P42/nmc ZrO2 containing 6.25 cation% Al, 6.25 cation% Y and compensating vacancies on 3.12% of O sites (relaxed lattice parameters and positions (zero stress), one Zr28Al2Y2O62 SQS, no configurational averaging) was studied in HSE06 on r2SCAN+rVV10 geometries (remark: not checked against measurements; a more distorted form of the stress-free polar phase is lower), where its top of the occupied states relative to that of the polar Pca2_1 phase, anion-aligned equals -0.07 eV and its conduction band edge relative to that of the polar Pca21 phase, with levels aligned at the anions equals 0.53 eV.

Within HSE06 on r2SCAN+rVV10 geometries, tetragonal (P42/nmc) ZrO2 with Sr on 9.38% of the cation sites and compensating vacancies on 4.69% of the O sites (stress-free, one quasi-random Zr29Sr3O61 cell) (remark: not checked against measurements; the tetragonal cell is distorted, and is tetragonal only on average; nearer to cubic than to tetragonal) is found to have a top of the occupied states relative to that of the polar Pca2_1 phase, anion-aligned of -0.01 eV and a conduction band edge relative to that of the polar Pca21 phase, with levels aligned at the anions of 0.05 eV.

co-substituted antipolar Pbca-Hf0.5Zr0.5O2 with Sc at a cation fraction of 6.25% and F at an anion fraction of 3.12% (relaxed lattice parameters and positions (zero stress), one Hf15Zr15Sc2O62F2 SQS, no configurational averaging) was studied in HSE06 on r2SCAN+rVV10 geometries (remark: not checked against measurements), where its top of the occupied states relative to that of the polar Pca2_1 phase, anion-aligned equals -0.11 eV and its conduction band edge relative to that of the polar Pca21 phase, with levels aligned at the anions equals -0.14 eV.

antipolar orthorhombic Pbca HfO2 with cation fractions of 6.25% scandium and 6.25% niobium (relaxed lattice parameters and positions (zero stress), one Hf28Sc2Nb2O64 SQS, no configurational averaging) was studied in HSE06 on r2SCAN+rVV10 geometries (remark: not checked against measurements), where its top of the occupied states relative to that of the polar Pca2_1 phase, anion-aligned equals -0.13 eV and its conduction band edge relative to that of the polar Pca21 phase, with levels aligned at the anions equals -0.09 eV.

tetragonal (P42/nmc) HfO2 with Co on 6.25% of the cation sites and compensating vacancies on 3.12% of the O sites (stress-free, one quasi-random Hf30Co2O62 cell) was studied in HSE06 on r2SCAN+rVV10 geometries (remark: not checked against measurements; the tetragonal cell is distorted, and is tetragonal only on average), where its top of the occupied states relative to that of the polar Pca2_1 phase, anion-aligned equals 0.12 eV and its conduction band edge relative to that of the polar Pca21 phase, with levels aligned at the anions equals 0.69 eV.

tetragonal (P42/nmc) HfO2 with Zr on 75% of the cation sites, with the dopants filling adjacent cation planes in turn, normal to the polar phase's b axis (stress-free, Zr24Hf8O64 cell) was studied in HSE06 on r2SCAN+rVV10 geometries (remark: not checked against measurements), where its top of the occupied states relative to that of the polar Pca2_1 phase, anion-aligned equals -0.21 eV and its conduction band edge relative to that of the polar Pca21 phase, with levels aligned at the anions equals -0.03 eV.

Within HSE06 on r2SCAN+rVV10 geometries, In/Nb co-substituted ZrO2 (monoclinic, P21/c) with cation fractions of 12.5% and 12.5%, respectively (relaxed lattice parameters and positions (zero stress), one Zr24In4Nb4O64 SQS, no configurational averaging) (remark: not checked against measurements) is found to have a top of the occupied states relative to that of the polar Pca2_1 phase, anion-aligned of -0.01 eV and a conduction band edge relative to that of the polar Pca21 phase, with levels aligned at the anions of -0.22 eV.

Within HSE06 on r2SCAN+rVV10 geometries, antipolar orthorhombic (Pbca) HfO2 with Zr on 50% of the cation sites, with the dopants filling adjacent cation planes in turn, normal to the polar phase's a axis (variable-cell relaxation to zero stress, Hf16Zr16O64 supercell) (remark: not checked against measurements) is found to have a top of the occupied states relative to that of the polar Pca2_1 phase, anion-aligned of -0.12 eV and a conduction band edge relative to that of the polar Pca21 phase, with levels aligned at the anions of -0.19 eV.

Within HSE06 on r2SCAN+rVV10 geometries, antipolar orthorhombic Pbca HfO2 with cation fractions of 3.12% lutetium and 3.12% niobium (relaxed lattice parameters and positions (zero stress), one Hf30LuNbO64 SQS, no configurational averaging) (remark: not checked against measurements) is found to have a top of the occupied states relative to that of the polar Pca2_1 phase, anion-aligned of -0.13 eV and a conduction band edge relative to that of the polar Pca21 phase, with levels aligned at the anions of -0.03 eV.

tetragonal (P42/nmc) ZrO2 with Lu on 3.12% of the cation sites and Ta on 3.12% of the cation sites (stress-free, one quasi-random Zr30LuTaO64 cell) was studied in HSE06 on r2SCAN+rVV10 geometries (remark: not checked against measurements), where its top of the occupied states relative to that of the polar Pca2_1 phase, anion-aligned equals -0.17 eV and its conduction band edge relative to that of the polar Pca21 phase, with levels aligned at the anions equals 0.13 eV.

Sc/Ta co-substituted HfO2 (monoclinic, P21/c) with cation fractions of 6.25% and 6.25%, respectively (relaxed lattice parameters and positions (zero stress), one Hf28Sc2Ta2O64 SQS, no configurational averaging) was studied in HSE06 on r2SCAN+rVV10 geometries (remark: not checked against measurements), where its top of the occupied states relative to that of the polar Pca2_1 phase, anion-aligned equals 0.04 eV and its conduction band edge relative to that of the polar Pca21 phase, with levels aligned at the anions equals -0.12 eV.

tetragonal (P42/nmc) ZrO2 doped with 6.25 at.% Ge (cation basis) (relaxed lattice parameters and positions (zero stress), one Zr30Ge2O64 SQS, no configurational averaging) was studied in HSE06 on r2SCAN+rVV10 geometries (remark: not checked against measurements), where its top of the occupied states relative to that of the polar Pca2_1 phase, anion-aligned equals -0.09 eV and its conduction band edge relative to that of the polar Pca21 phase, with levels aligned at the anions equals 0.25 eV.

Within HSE06 on r2SCAN+rVV10 geometries, P42/nmc HfO2 containing 12.5 cation% W and compensating cation vacancies on 6.25% of the cation sites (relaxed lattice parameters and positions (zero stress), one Hf26W4O64 SQS, no configurational averaging) (remark: not checked against measurements; the tetragonal cell is distorted, and is tetragonal only on average) is found to have a top of the occupied states relative to that of the polar Pca2_1 phase, anion-aligned of -0.10 eV and a conduction band edge relative to that of the polar Pca21 phase, with levels aligned at the anions of -0.37 eV.

Within HSE06 on r2SCAN+rVV10 geometries, antipolar orthorhombic (Pbca) HfO2 doped with 12.5 cat.% Te (relaxed lattice parameters and positions (zero stress), one Hf28Te4O64 SQS, no configurational averaging) (remark: not checked against measurements) is found to have a top of the occupied states relative to that of the polar Pca2_1 phase, anion-aligned of 0.06 eV and a conduction band edge relative to that of the polar Pca21 phase, with levels aligned at the anions of -0.16 eV.

Within HSE06 on r2SCAN+rVV10 geometries, tetragonal (P42/nmc) Hf0.25Zr0.75O2 doped with 3.12 at.% Ce (cation basis) (relaxed lattice parameters and positions (zero stress), one Zr24Hf7CeO64 SQS, no configurational averaging) (remark: not checked against measurements) is found to have a top of the occupied states relative to that of the polar Pca2_1 phase, anion-aligned of -0.21 eV and a conduction band edge relative to that of the polar Pca21 phase, with levels aligned at the anions of 0.10 eV.

the non-polar Pbcn phase of HfO2 with 6.25% of the cations replaced by Ce (relaxed lattice parameters and positions (zero stress), one Hf30Ce2O64 SQS, no configurational averaging) was studied in HSE06 on r2SCAN+rVV10 geometries (remark: not checked against measurements), where its top of the occupied states relative to that of the polar Pca2_1 phase, anion-aligned equals -0.33 eV and its conduction band edge relative to that of the polar Pca21 phase, with levels aligned at the anions equals -0.13 eV.

Fe-doped, O-deficient tetragonal Hf0.5Zr0.5O2 (P42/nmc) with Fe on 6.25% of cation sites and compensating vacancies on 1.56% of O sites (relaxed lattice parameters and positions (zero stress), one Hf15Zr15Fe2O63 SQS, no configurational averaging) was studied in HSE06 on r2SCAN+rVV10 geometries (remark: not checked against measurements), where its top of the occupied states relative to that of the polar Pca2_1 phase, anion-aligned equals -0.06 eV and its conduction band edge relative to that of the polar Pca21 phase, with levels aligned at the anions equals 0.34 eV.

Within HSE06 on r2SCAN+rVV10 geometries, monoclinic (P21/c) ZrO2 with Sm on 12.5% of the cation sites and compensating vacancies on 3.12% of the O sites (stress-free, one quasi-random Zr28Sm4O62 cell) (remark: not checked against measurements; a more distorted form of the stress-free polar phase is lower; 4f levels left out) is found to have a top of the occupied states relative to that of the polar Pca2_1 phase, anion-aligned of -0.05 eV and a conduction band edge relative to that of the polar Pca21 phase, with levels aligned at the anions of 0.00 eV.

P42/nmc ZrO2 containing 3.12 cation% Al, 3.12 cation% Sc and compensating vacancies on 1.56% of O sites (relaxed lattice parameters and positions (zero stress), one Zr30AlScO63 SQS, no configurational averaging) was studied in HSE06 on r2SCAN+rVV10 geometries (remark: not checked against measurements), where its top of the occupied states relative to that of the polar Pca2_1 phase, anion-aligned equals -0.10 eV and its conduction band edge relative to that of the polar Pca21 phase, with levels aligned at the anions equals 0.42 eV.

Within HSE06 on r2SCAN+rVV10 geometries, antipolar HfO2 (orthorhombic, Pbca, No. 61) with cation-site occupancies of 12.5% Al and 6.25% Ge and a compensating O-site vacancy fraction of 3.12% (relaxed lattice parameters and positions (zero stress), one Hf26Al4Ge2O62 SQS, no configurational averaging) (remark: not checked against measurements; the polar phase is strongly distorted) is found to have a top of the occupied states relative to that of the polar Pca2_1 phase, anion-aligned of 0.04 eV and a conduction band edge relative to that of the polar Pca21 phase, with levels aligned at the anions of 0.35 eV.

Mn:Hf0.5Zr0.5O2 in the antipolar Pbca phase, 9.38 cation% Mn, with compensating V_O on 4.69% of O sites (relaxed lattice parameters and positions (zero stress), one Zr15Hf14Mn3O61 SQS, no configurational averaging) was studied in HSE06 on r2SCAN+rVV10 geometries (remark: not checked against measurements), where its top of the occupied states relative to that of the polar Pca2_1 phase, anion-aligned equals -0.28 eV and its conduction band edge relative to that of the polar Pca21 phase, with levels aligned at the anions equals 0.02 eV.

m-phase (P21/c) HfO2 containing 6.25 at.% La on a cation basis and compensating V_O on 1.56% of the O sites, with La successively filling adjacent cation planes parallel to (001) of the polar phase (variable-cell relaxation to zero stress, Hf30La2O63 supercell) was studied in HSE06 on r2SCAN+rVV10 geometries (remark: not checked against measurements), where its top of the occupied states relative to that of the polar Pca2_1 phase, anion-aligned equals 0.02 eV and its conduction band edge relative to that of the polar Pca21 phase, with levels aligned at the anions equals 0.25 eV.

antipolar orthorhombic Pbca HfO2 with cation fractions of 3.12% gadolinium and 3.12% tantalum (relaxed lattice parameters and positions (zero stress), one Hf30GdTaO64 SQS, no configurational averaging) was studied in HSE06 on r2SCAN+rVV10 geometries (remark: not checked against measurements; 4f levels left out), where its top of the occupied states relative to that of the polar Pca2_1 phase, anion-aligned equals -0.13 eV and its conduction band edge relative to that of the polar Pca21 phase, with levels aligned at the anions equals -0.05 eV.

the tetragonal polymorph of ZrO2 (P42/nmc) with 6.25% of its cation sites taken by Al and 6.25% by Ta (relaxed lattice parameters and positions (zero stress), one Zr28Al2Ta2O64 SQS, no configurational averaging) was studied in HSE06 on r2SCAN+rVV10 geometries (remark: not checked against measurements), where its top of the occupied states relative to that of the polar Pca2_1 phase, anion-aligned equals -0.10 eV and its conduction band edge relative to that of the polar Pca21 phase, with levels aligned at the anions equals 0.01 eV.